C20H28MgNa2O26 [C2/m] by r2SCAN+rVV10 -> hull distance 88 meV per atom, atomisation energy per atom 4.83 eV/atom, volumetric mass density 1.77 g/cm3
AgBr6LiTc [P-31c] by r2SCAN+rVV10 -> calculated Eg 1.3 eV
AuCuF6Rb2 [I4/mmm] by DFT-r2SCAN -> hole effective mass in the ab plane 0.93 m_e, m*h,∥c 1.9 m_e
GaLiNiZr [F-43m] by DFT-HSE06 -> calculated direct gap Eg^dir 1.53 eV, calculated band-gap energy (incl. SOC) 1.10 eV